Calculated properties

crystal	system	theory	remark	result
zinc blende SiGe	nickel atom occupying a silicon lattice site, an ordered alloy, charge +1, spin 1/2, about C3v symmetry, nucleus: Ni with 4 Ge at 2.31 to 2.35 Å, part of the defect and with the most spin	DFT-HSE06	not checked against measurements; sensitive to the k-mesh; rough, as it's sensitive to the k-mesh	nickel-61 quadrupolar coupling constant C$_Q$ -18.8 MHz; EFG asymmetry (V$_{xx}$ − V$_{yy}$)/V$_{zz}$ 0.00
MgO	nickel atom occupying a magnesium lattice site, charge 0, spin 1, about Oh symmetry, nucleus: Ni with 6 O at 2.11 Å, part of the defect and with the most spin	DD-PBE0 on HSE06 geometries	not checked against measurements	nickel-61 quadrupolar coupling constant C$_Q$ 0.00 MHz